Computed values

[r2SCAN+U] KLi2FeO3 in Cmcm: net magnetic moment μ = 0.00 μB/atom
[DFT-r2SCAN] Sr2La2MgMnO8 in Pmm2: net magnetic moment μ = 0.00 μB/atom